rhombohedral Bi (space group R-3m), (10-11)-oriented surface, 15.1 Å thick film
functional: PBE
WF: 4.23 eV
lab value: Bi (R-3m): work function = 4.22 eV (relatively uncertain, photoemission)